Simulation summary

| Formula | System | Method | Remark | Minimum bond length from adsorbed-species chlorine to surface rhodium [Å] | Longest Cl–Si bond in the adsorbed species [Å] | Si–H bond length in the adsorbate [Å] |
|---|---|---|---|---|---|---|
| SiHCl3 on the Si-terminated RhSi(011) surface (MnP type, axes b < a < c) with a precoverage of 20.2 Rh per nm² | in-plane cell area 1.58 nm² | rev-vdW-DF2 | an adsorbed state may be short-lived; it may split as it lands | 2.46 | 2.08 | 1.48 |